Computed values

r²SCAN+rVV10 with HSE06 band edges run on In3AlAs4 in P-43m, Ni on Al's site, an ordered alloy, in the growth that favours it most, with chemical potentials relative to the elements of -0.38 eV for Ni and -0.96 eV for Al (remark: the defect may not keep this charge in a larger cell; not checked against measurements) finished: formation energy in the +2 charge state with the Fermi level at the valence band maximum = 2.25 eV
DFT-r2SCAN run on Al dissolved interstitially in a-SiCN:H with 39% H, charge +1, Fermi level at mid-gap, mean over cells' lowest sites (remark: not checked against measurements; the glass is a bond-switching model; the glass settled further in some cells) finished: solution energy relative to bulk Al = 0.33 eV, solution energy relative to a free aluminum atom = -3.26 eV
r²SCAN+rVV10 run on organosilica glass (SiCOH) with Si:CH3 = 3:1 (model composition Si30C10O55H30), reaction Si-O + NH3 → Si-NH2 + H-O of one molecule with one Si-O bond, at one 1.6 Å bond picked as typical, with the attacked Si bonded to 4 O, and the leaving O to 2 Si at an angle of 153° to the bond, at the transition state (remark: the glass is a bond-switching model) finished: Si(attacked)–O(leaving) distance = 2.37 Å, d(Si–N) between the attacked atom and the N from the molecule = 1.82 Å, separation of the migrating hydrogen from the molecule-derived nitrogen = 1.04 Å, leaving O–transferred H separation = 1.70 Å
DFT-r2SCAN run on VN in P-6m2, solute Co atoms, rich limits set by the pure elements or spontaneous vacancies, ignoring other compounds (remark: not checked against measurements) finished: activation energy for interstitial diffusion at equilibrium under V-rich conditions, referenced to the most stable site = 6.60 eV, activation energy for interstitial diffusion at equilibrium under N-rich conditions, referenced to the most stable site = 9.31 eV
r²SCAN ΔSCF on r²SCAN+rVV10 geometries run on β-Si3N4(0001) with 6.0 Si-H and 6.0 NH per nm², surface N atom (bonded to H and 2 Si; 0.2 Å below the surface's top heavy atom; one of 9 alike) (remark: its lab check passed, but had no case like this) finished: binding energy Eb of the nitrogen 1s level with respect to the vacuum level on a scale anchored to one measured peak = 402.17 eV, ΔEB(N 1s) relative to the substrate line = 0.68 eV, N 1s CLS in the initial-state approximation, relative to the substrate peak = 0.28 eV, final-state term of ΔEB(N 1s) relative to the substrate peak = 0.40 eV
r²SCAN+rVV10//rev-vdW-DF2 run on H2_ads + Cl_ads -> HCl_ads + H_ads on Al3Ti(110) (Al-terminated) (remark: not checked against measurements) finished: ΔE of reaction with adsorbates at infinite separation = 1.09 eV
HSE06 ΔSCF run on a-Al2O3/a-InGaZnO4 stack, O atom (bonded to 1 Ga at 1.89 Å, 2 Zn at 2.05 to 2.06 Å and 1 In at 2.29 Å; 2.5 Å from the defect's centre; 5.7 Å into the amorphous InGaZnO4 from the interface) at an O vacancy (charge 0; 6.4 Å into the amorphous InGaZnO4 from the interface) in a stack (remark: atoms' shifts narrowly missed their lab check; one small model of the interface) finished: O 1s binding energy shift with respect to the same atom without the defect = 0.22 eV
DD-RSH-CAM run on Si2ON2 in Cmc21, S_N defect (remark: the host's gap may be too wide; this method missed its lab check) finished: trap level Et − Ev (+/−) = 5.69 eV, trap depth Ec − Et (+/−) = 2.41 eV, trap level Et − Ev (−/3−) = 6.84 eV, trap depth Ec − Et (−/3−) = 1.27 eV
r²SCAN + spin-orbit coupling + Boltzmann transport with a constant mean free path run on LuPtSi in Pnma, r2SCAN structure, axes b < a < c (remark: the same calculation in r2SCAN missed its lab check; so anisotropic that a polycrystal's value can lie far from the mean) finished: apparent carrier conc. n_Hall at 295 K (from magnitude of avg. RH) = 2.14 ×10²² cm⁻³, Hall mobility per nm of mean free path at 295 K = 1.60 cm²/Vs
DFT-r2SCAN run on interstitial H atom in the vicinity of the a-HfO2/a-InGaZn4O7 interface, 3.9 Å into the amorphous InGaZn4O7 from interface 2, bonded to 1 O at charge +1, bonded to 2 Zn at charge -1, Fermi level at the VBM of amorphous InGaZn4O7, against H2 molecules (remark: one site in one model; not checked against measurements) finished: formation energy of the defect with charge q = +1 = -2.29 eV, formation energy of the defect with charge q = -1 = 2.84 eV
PBEsol + non-self-consistent spin-orbit coupling on rescaled r²SCAN geometries run on RuSi in Pm-3m, free-standing 0.48 nm diameter [110] nanowire, 6 atoms per repeat, as Ru3Si3 finished: Fermi-level density of states D(EF) after broadening (EF lying in the energy gap) = 0.298 states/(eV atom)
ωB97M-V//ωB97X-D3(BJ) run on gaseous NiCl2(NMe3), name: dichloro(trimethylamine)nickel (remark: spin-contaminated) finished: energy of the optimised cation (weakly bound fragments) relative to the cation at the neutral geometry = -0.89 eV
rev-vdW-DF2//r²SCAN+rVV10 run on bare TiN(100), reaction [C4H10O3P]* + Ru(PhEt)(Et-chd) → [C4H10O3P]Ru(PhEt)* + Et-chd (Ru(PhEt)(Et-chd) = (1-ethyl-1,4-cyclohexadiene)(ethylbenzene)ruthenium) at a full inhibitor layer of butylphosphonic acid (bound by BuPO3H2 → PC4H10O3* + ½ H2; 5.6 per nm²), 1.78 nm² cell (remark: not checked against measurements; from a constrained structure, not a true saddle) finished: ETS relative to the separated reactants = 8.73 eV
optB88-vdW//rev-vdW-DF2 run on dissociation of adsorbed CH3NH into adsorbed CH3N and adsorbed H on the Si-terminated (021) surface of C49-TiSi2 (indexed with a < c < b) (remark: not checked against measurements) finished: ΔE of reaction with adsorbates at infinite separation = 0.02 eV
DFT-HSE06 run on zinc-blende AlAs in F-43m, Na on Al's site finished: nearest-neighbour Na–As distance, charge state +1 = 2.81 Å, Δr(Na) from the lattice site, q = +1 = 0.84 Å, nearest-neighbour Na–As distance, charge state 0 = 2.70 Å, Δr(Na) from the lattice site, q = 0 = 0.49 Å, nearest-neighbour Na–As distance, charge state -1 = 2.64 Å, Δr(Na) from the lattice site, q = -1 = 0.32 Å
rev-vdW-DF2 run on dissociation of adsorbed MoCl into adsorbed Mo and Cl on Mo(321) with 16.2 preadsorbed Si atoms per nm², 1.11 nm² cell (remark: this method missed its lab check on clean surfaces' barriers; the surface itself rearranges) finished: energy barrier for the surface reaction from the adsorbed initial state = 0.62 eV, ΔΔE_TS (covered − clean, each vs. gas phase) = 0.96 eV
r²SCAN-D4//ωB97X-D3(BJ) run on polar dissociation of an isolated In(CF3)3 molecule to In(CF3)2⁺ and CF3⁻ by electron impact (remark: not checked against measurements) finished: 0 K thermochemical limit for the reaction = 8.23 eV
ωB97M-V//ωB97X-D3(BJ) run on gaseous CH, name: methylidyne finished: contribution of carbon 2p atomic orbitals to the molecular orbital that loses an electron on vertical ionization = 98 %, √⟨r²⟩ of the orbital emptied upon vertical ionization = 1.1 Å
DFT-r2SCAN run on non-crystalline InGaZnO4 formed by cooling at 270 kelvin per picosecond, O atom (bonded to 3 In and 1 Zn; 3.90 Å from the defect) at an O vacancy holding two H (charge 0; as two H on metals; the missing O was bonded to 1 In, 1 Ga and 2 Zn; nearest metals Ga at 1.8 Å, Zn at 2.0 Å, In at 2.2 Å, Zn at 2.3 Å and In at 3.6 Å) (remark: not checked against measurements; a learned potential made the glass; with the core hole its sign may differ) finished: initial-state chemical shift of the O 1s binding energy from its mean in the defect-free film = -0.11 eV, initial-state ΔBE(O 1s) vs. the same atom without the defect = 0.03 eV
DFT (LDA) run on polar orthorhombic HfO2 with Si substituting for 6.25% of the cations, (111) film at 0% biaxial strain, one quasi-random Hf30Si2O64 cell, uniform polarization reversal with oxygen crossing the cation planes, through Pbcm (remark: the same calculation in r2SCAN+rVV10 missed its lab check; real films switch at far lower fields) finished: forward intrinsic coercive field (maximum-slope estimate from the switching path) = 21.1 MV/cm, Ec,int from the path's maximum slope, backward direction = 22.5 MV/cm
dielectric-dependent range-separated hybrid r²SCAN run on single S adatom on a freestanding 1T-HfS2 monolayer (remark: one charge is never the lowest in HSE06 (negative U); such values missed their lab check) finished: acceptor ionization energy (0/−) = 3.06 eV, trap depth Ec − Et (0/−) = 0.00 eV, position of the 0/-1 defect transition level relative to E_vac = -4.44 eV, trap level Et − Ev (−/2−) = 1.99 eV, trap depth Ec − Et (−/2−) = 1.07 eV, position of the -1/-2 defect transition level relative to E_vac = -5.51 eV
DFT-HSE06 run on 4H-SiC in P63mc, B on C's site, 4H polytype, charge +1, spin 1, on the quasi-cubic site of C, about Cs symmetry, nucleus: Si with 4 C at 1.88 to 1.90 Å, 4.77 Å from the atom with the most spin, mean of 2 alike (remark: the ground state is unsure) finished: atomic spin population (Voronoi partitioning) = 0.012 electrons, l = 0 projected spin population in the atom's PAW sphere = -0.001 electrons, p contribution to the site's PAW-sphere spin magnetisation = 0.008 electrons, integrated d spin density inside the atomic PAW sphere = 0.006 electrons
HSE06 ΔSCF on r²SCAN geometries run on amorphous In-Zn mixed oxide with a molar In-to-Zn ratio of 1:3, O atom (neighbours Zn at 1.96 Å (which has 4 O), Zn at 2.08 Å (4 O), In at 2.12 Å (6 O), In at 2.37 Å (5 O); 2.51 Å from the defect) at interstitial H (charge -1; as H on metal; nearest metals Zn at 1.7 Å, In at 1.9 Å, Zn at 2.6 Å, Zn at 2.8 Å and Zn at 3.2 Å) (remark: not checked against measurements; a learned potential made the glass; usually not the lowest form at this charge; without the cell's charged background, about 0.2 eV higher per unit of positive charge) finished: O 1s core-level shift (CLS) from the mean O binding energy in the pristine film = -0.59 eV
DFT-r2SCAN run on amorphous In-Ga oxide (In:Ga = 1:1), In atom (neighbours O at 2.05, 2.07, 2.08, 2.21 and 2.23 Å; nearest metal In at 2.94 Å; 4.87 Å from the defect) at an O vacancy holding two H (charge +1; as H2; the missing O was bonded to 1 In and 2 Ga; nearest metals Ga at 1.8 Å, In at 2.1 Å, Ga at 3.0 Å, Ga at 3.0 Å and Ga at 3.2 Å) (remark: not checked against measurements; a learned potential made the glass; it may ionize in a larger cell; this method's Ga and In couplings were 30 to 70% too small in two measured radicals; the isotropic part lacks core polarization; this form is never the stable one in HSE06) finished: isotropic hyperfine constant A_iso of ¹¹⁵In = 182 MHz, principal ¹¹⁵In hyperfine coupling constant of least magnitude = 179 MHz, intermediate-magnitude principal value of the ¹¹⁵In hyperfine tensor = 180 MHz, largest-magnitude principal value of the ¹¹⁵In hyperfine tensor = 187 MHz
DFT-r2SCAN run on interstitial H near the orthorhombic Hf0.5Zr0.5O2(100)/amorphous SiO2 interface, 1.4 Å into the amorphous SiO2 from interface 2, bonded to 1 O at charge +1, bonded to 1 Hf + 1 Zr at charge -1, Fermi level at the VBM of orthorhombic Hf0.5Zr0.5O2, against H2 molecules (remark: one site in one model; its depth differs with its charge; not checked against measurements) finished: formation energy of the defect with charge q = -1 = 4.49 eV
transition-state theory on rev-vdW-DF2//r²SCAN+rVV10 (no better than guessing on published processes) run on bare Mo(110) against amorphous Si3N4 having 4.3 NH2 and 4.3 NH sites per nm², initial uptake of Mo(CO)6 after the inhibitor (dimethylamino)trimethylsilane (100 Pa; a full layer wherever it stays), precursor at 10 Pa (remark: this method missed its lab check on sticking probabilities; first steps on ideal surfaces, not a film's selectivity; one patch of a glass that a learned potential made; the slab has a lower form; this approach missed its lab check on selectivity; uptake on Mo(110) is rough) finished: log10[uptake rate on Mo(110) / uptake rate on Si3N4] at 150 °C = 0.5, log10[uptake rate on Mo(110) / uptake rate on Si3N4] at 250 °C = 0.1, log10[uptake rate on Mo(110) / uptake rate on Si3N4] at 350 °C = -0.1
r²SCAN+rVV10 run on pristine InP (110) facet, S atom (bonded to H and C, and to In of the surface) of intact adsorbed EtSH, coverage 0.68 per nm² finished: sulfur–hydrogen bond length = 1.35 Å, sulfur–carbon bond length = 1.83 Å, adsorbate–surface S–In bond length = 2.73 Å, height z (z = 0 at the top heavy atom of the adsorbate-free surface) = 1.7 Å
transition-state theory on rev-vdW-DF2//r²SCAN+rVV10 run on amorphous HfO2 with 6.7 OH per nm², HfI4 adsorbed on a full inhibitor layer of butanethiol (bound by BuSH + OH* → C4H9S* + H2O; 3.3 per nm²), less one molecule per cell,, 1.19 nm² cell (remark: not checked against measurements; one patch of a glass that a learned potential made; with estimated vibrations) finished: Arrhenius E_des for intact molecular desorption at 250 °C = 1.33 eV, log10 of the molecular desorption rate constant in s⁻¹ at 150 °C = 3.0, log10 of the molecular desorption rate constant in s⁻¹ at 250 °C = 6.1, log10 of the molecular desorption rate constant in s⁻¹ at 350 °C = 8.1
B2GP-PLYP-D3(BJ)//ωB97X-D3(BJ) run on dissociative electron attachment to gas-phase TaO(NH2)3 yielding Ta(NH2)3⁻ + O (remark: not checked against measurements; spin-contaminated) finished: 0 K thermochemical limit for the reaction = 8.72 eV
LC-ωPBE-D3(BJ)/SMD//B3LYP-D4 run on reaction of the HF2⁻ anion with Si(OSiH3)2F–OSiH3 (model compound for SiO2) that cleaves the Si–O linkage in water, 3 further explicit waters, etchant at 1 mol/L, associative path (remark: this method missed its lab check) finished: ΔGRC relative to isolated reactants (T = 25 °C) = 26.2 kJ/mol, G(TS1) − G(separated reactants) for Si–F formation at 25 °C = 46.0 kJ/mol, relative Gibbs energy of intermediate 1 (adduct, 25 °C, separated reactants = 0) = 21.5 kJ/mol, relative free energy ΔG of transition state 2 (Si–F bond making accompanied by 3 H transfers) at 25 °C with the separated reactants taken as zero = 55.0 kJ/mol, ΔG of the second intermediate vs. separated reactants (adduct, 25 °C) = 28.6 kJ/mol, Gibbs free energy of TS3 (Si-O bond cleavage) relative to the separated reactants at 25 °C = 38.0 kJ/mol
PBE0-D3(BJ) on r²SCAN+rVV10 geometries run on BPSG dielectric containing three boron and two phosphorus atoms per 14 silicon atoms (represented by Si28B6P4O75), reaction B-O + NH3 → B-NH2 + H-O of one molecule with one B-O bond, mean over 3 typical bonds (remark: the same calculation in r2SCAN+rVV10 missed its lab check on reaction energies; the glass is a bond-switching model) finished: ΔE_rxn (vs. free molecule + empty glass, negative = favourable) = 0.14 eV
ωB97M-V//ωB97X-D3(BJ) run on GeF2 + H⁺ + 2e⁻ channel in the electron ionization of gas-phase GeHF2 (remark: not checked against measurements) finished: 0 K thermochemical limit for the reaction = 14.38 eV